DFT results

According to HISS + one-dimensional multiphonon theory with HSE06 coupling, O on N's site in Si2N2O (Cmc21) (net spin 1 μB at charge 0 and 0 μB at charge -1, in a metastable form at charge -1) (remark: one charge is never the lowest (negative U); such values missed their lab check badly, and real capture can be far faster) has a direct NMP electron capture cross section, 300 K, charge state 0 of 7.2e-15 cm².
At the RPBE level, BaO₃Sn (No. 221) (cubic ABX3 perovskite lattice) shows a cell parameter a of 4.216 Å. In experiments on it, a = 4.117 Å (cubic).
According to r²SCAN+rVV10, H adsorbed on clean Ag(111), coverage 6.9 nm⁻² (periodic surface cell, 0.86 nm² in area) has an average net charge from Bader analysis per added H atom in the fcc hollow position, coordinated by 3 Ag of -0.23 e and an avg. H-Ag bond length (fcc hollow, added H bonded to 3 Ag) of 1.902 Å.
According to ωB97X-D3(BJ), the protolytic ligand substitution of GaF₃(g) with CH₃C(O)OH(g) that produces Ga(CH₃C(O)O)F₂(g) and releases HF(g) has an activation entropy at 298 K and 1 bar relative to the separated reactants on the singlet surface of -158.4 J/(mol K) and a ZPE contribution to ΔH‡ relative to the separated reactants on the singlet surface of -0.1 kJ mol⁻¹.
According to HSE06 ΔSCF on r²SCAN geometries, a Ga atom (with a share of the trapped electrons; neighbours O at 1.87, 1.91 and 1.93 Å; nearest metal Ga at 2.49 Å; 2.54 Å from the defect) at interstitial H (charge -1; as a hydroxyl; nearest metals Ga at 2.5 Å, Zn at 2.6 Å, Zn at 2.8 Å, Zn at 2.8 Å and Ga at 3.1 Å) in amorphous Ga-Zn oxide (Ga:Zn = 1:1) (remark: not checked against measurements; a learned potential made the glass; metals trap two of the electrons; includes a lasting rearrangement of the glass; without the cell's charged background, about 0.2 eV higher per unit of positive charge) has an EB(Ga 2p) − ⟨EB(Ga 2p, defect-free film)⟩ of -0.54 eV.
According to DFT (r2SCAN), Ar trapped at a vacancy of Si in IrSi (Pnma) (remark: not checked against measurements; the small cell strains the interstitial, raising its energy) has a log₁₀(N_vac/N_host) for a trapped Ar fraction of 0.5 at T = 100 °C of -45.1, a log₁₀(N_vac/N_host) for a trapped Ar fraction of 0.5 at T = 400 °C of -25.2 and a log₁₀(N_vac/N_host) for a trapped Ar fraction of 0.5 at T = 800 °C of -15.9.
According to DFT (r2SCAN), V_O + 2 F near the a-HfO₂/a-InGaZnO₄ interface (a-HfO₂ side of interface 1, d = 5.7 Å) (remark: one site in one model; a lower structure may be missing; not checked against measurements) has a total energy gain from adding 2 free F atoms, with the Fermi level in the middle of the gap of amorphous InGaZnO₄ of 7.08 eV and an Eb relative to 2 free F atoms (positive if bound), EF at the CBM of a-InGaZnO₄ of 8.59 eV.
According to HSE06 ΔSCF, an O atom (bonded to 2 Si at 1.59 to 1.72 Å with an angle of 149°; 2.3 Å from the defect's centre; 1.4 Å into the amorphous SiO2 from the Si/SiO2 interface at the channel's lower face) at interstitial H (charge -1; 2.5 Å into the amorphous SiO2 from the SiO2/Hf0.5Zr0.5O2 interface nearest the channel's lower face) in a stack of Hf₀.₅Zr₀.₅O₂-on-SiO₂ dielectric stack on the (001) surface of silicon (remark: atoms' shifts narrowly missed their lab check; one small model of the interface; atoms move off their sites) has a defect-induced shift in the O 1s binding energy of the same atom of -1.86 eV.